{"compound": "FeCuNi2", "space_group": "P2/m", "method": "LAK", "theoretical bandgap [eV]": 0.0}
{"compound": "ordered Mg0.5Zn0.5O", "space_group": "P3m1", "lab value": "Mg0.5Zn0.5O (alloy): band gap 4.5 eV (film)", "method": "HSE06 hybrid DFT", "theoretical bandgap [eV]": 3.5}